Calculated properties

## Li$_{3}$Zr$_{3}$Pd$_{2}$PtGa$_{3}$ in Imm2
DFT (PBEsol) results
Hill-averaged shear modulus G$_{H}$: 66.10 GPa
Young's modulus (Voigt–Reuss–Hill average): 169.8 GPa
maximum phonon frequency at Γ (simulation cell): 409.1 cm-1
ΔE$_{mix}$ vs. F-43m LiZrPtGa and F-43m LiZrPdGa: 0.059 meV/atom
isotropic Poisson ratio (VRH): 0.284
longitudinal sound velocity v$_{l}$ (polycrystalline): 5.164 km/s

## Mg$_{2}$Zn$_{3}$S$_{4}$Te in R3m
PET-OMAD-S (machine-learned potential) results
Hill-averaged shear modulus G$_{H}$: 21.12 GPa
Young's modulus (Voigt–Reuss–Hill average): 56.59 GPa
elastic stiffness constant C$_{11}$: 90.46 GPa
elastic stiffness constant C$_{12}$: 45.34 GPa
elastic stiffness constant C$_{13}$: 36.06 GPa
elastic stiffness constant C$_{33}$: 115.0 GPa

## BaPt in R-3m
hybrid DFT (HSE06) results
Hill-averaged shear modulus G$_{H}$: 5.45 GPa
Young's modulus (Voigt–Reuss–Hill average): 15.01 GPa
elastic stiffness constant C$_{11}$: 51.96 GPa
elastic stiffness constant C$_{12}$: 37.34 GPa
elastic stiffness constant C$_{13}$: 3.71 GPa
elastic stiffness constant C$_{33}$: 22.92 GPa

## IrSiGe in Pmn2$_{1}$
PET-OMat-S (machine-learned potential) results
Hill-averaged shear modulus G$_{H}$: 64.83 GPa
Young's modulus (Voigt–Reuss–Hill average): 169.7 GPa
isotropic Poisson ratio (VRH): 0.309
longitudinal sound velocity v$_{l}$ (polycrystalline): 4.898 km/s
transverse acoustic velocity v$_{T}$ in polycrystalline form: 2.577 km/s
Debye temperature derived from elastic moduli: 336.2 K

## ZnCd$_{3}$Te$_{3}$S in Cm
PET-MAD-S 1.6 (machine-learned potential) results
Hill-averaged shear modulus G$_{H}$: 16.45 GPa
Young's modulus (Voigt–Reuss–Hill average): 43.91 GPa
isotropic Poisson ratio (VRH): 0.335
longitudinal sound velocity v$_{l}$ (polycrystalline): 3.462 km/s
transverse acoustic velocity v$_{T}$ in polycrystalline form: 1.727 km/s
Debye temperature derived from elastic moduli: 184.1 K

## N$_{4}$IBr$_{3}$Cl$_{4}$ in P-1
HSE06+D3(BJ) results
Hill-averaged shear modulus G$_{H}$: 3.50 GPa
Young's modulus (Voigt–Reuss–Hill average): 8.80 GPa
maximum phonon frequency at Γ (simulation cell): 2468 cm-1
ΔE$_{mix}$ vs. P-1 NBrCl and P-1 NICl: 1.820 meV/atom
isotropic Poisson ratio (VRH): 0.259

## Sr$_{3}$BrCl$_{5}$ in Amm2
PET-OMat-S (machine-learned potential) results
Hill-averaged shear modulus G$_{H}$: 12.27 GPa
Young's modulus (Voigt–Reuss–Hill average): 31.49 GPa
isotropic Poisson ratio (VRH): 0.283
longitudinal sound velocity v$_{l}$ (polycrystalline): 3.469 km/s
transverse acoustic velocity v$_{T}$ in polycrystalline form: 1.908 km/s
Debye temperature derived from elastic moduli: 207.4 K

## CaHfSe$_{3}$ in P-1
PET-MAD-S 1.6 (machine-learned potential) results
Hill-averaged shear modulus G$_{H}$: 19.04 GPa
Young's modulus (Voigt–Reuss–Hill average): 47.99 GPa
isotropic Poisson ratio (VRH): 0.260
longitudinal sound velocity v$_{l}$ (polycrystalline): 3.233 km/s
transverse acoustic velocity v$_{T}$ in polycrystalline form: 1.841 km/s
Debye temperature derived from elastic moduli: 203.2 K